Computed values

compound  symmetry  theory  average volume per atom [Å³/atom]
Zr3CrCo8  R3m, #160  r²SCAN  13.6
Y2Th  R-3m, #166  r²SCAN  32.5
Au2AgIn  Fm-3m, #225  r²SCAN  18.4
CaRhPdSn2  P4/nmm, #129  r²SCAN  21.7
LaFeRu  Imma, #74  r²SCAN  18.5
Rb2NaBiBr6  P2_1/c, #14  r2SCAN+rVV10  34.4
Sr3Co2IrO9  C2, #5  r2SCAN+U  12.1
Fe2TiAl  P4/mmm, #123  r²SCAN  13.1